DFT-r2SCAN run on non-crystalline InGaZnO₄ formed by cooling at 270 kelvin per picosecond, O atom (bonded to 2 In and 2 Zn; 3.53 Å from the defect) at interstitial H (charge +1; as a hydroxyl; nearest metals Zn at 2.5 Å, In at 2.8 Å, In at 2.8 Å, Ga at 3.0 Å and In at 3.1 Å) (remark: not checked against measurements; a learned potential made the glass; without the cell's charged background, about 0.2 eV higher per unit of positive charge; with the core hole its sign may differ) finished: initial-state chemical shift of the O 1s binding energy from its mean in the defect-free film = -0.14 eV, O 1s BE shift (initial state only, same atom, defective minus pristine) = 0.39 eV